Fe6PtPd (C2/m), C2/m configuration by r2SCAN (remark: doubtful: it relaxed to a cell whose proportions differ from the given one's by over 8%) => atomic volume 13.0 Å3/atom
Y2TaNbO8 (P2) by LDA => theoretical bandgap energy 3.53 eV